Crystal	System	Method	Remark	Result
GaMe3 adsorbed on hydroxylated MgO(111), with 13.1 bridging OH per nm²	adsorbed as the whole molecule, 1.09 per square nanometre	r2SCAN+rVV10	-	shortest bond from adsorbate Ga to surface O 2.06 Å; largest Ga-C bond length change, adsorbed minus free molecule 0.039 Å
GaEt3 adsorbed on bare rutile TiO2(110)	adsorbed as the whole molecule, 0.87 per square nanometre	r2SCAN+rVV10	at best metastable, as a reacted form is lower in r2SCAN+rVV10	shortest bond from adsorbate Ga to surface O 2.13 Å; largest Ga-C bond length change, adsorbed minus free molecule 0.058 Å; largest C-H bond length change, adsorbed minus free molecule 0.011 Å